Formula & Symmetry & Theory & Result \\
\hline
Sc2ZrZn5 & Amm2 & r2SCAN meta-GGA & states at the Fermi level per eV per atom of its element (Sc 3d) 0.98; states at the Fermi level per eV per atom of its element (Zr 4d) 1.26; states at the Fermi level per eV per atom of its element (Zn 3d) 0.017 \\
cubic W$_3$Al & No. 223 & r2SCAN meta-GGA & states at the Fermi level per eV per atom of its element (W 5d) 0.44; states at the Fermi level per eV per atom of its element (Al 3p) 0.13 \\